Simulation summary

According to r²SCAN, the point defect Rh_Mg in B1 magnesia (charge +1, atom: O with 1 Rh at 2.08 Å and 5 Mg at 2.12 to 2.15 Å, 2.1 Å from the defect) has a Bader charge of O (ground state) of -1.47 e and a change in the Bader charge of O (from the perfect crystal) of 0.20 e.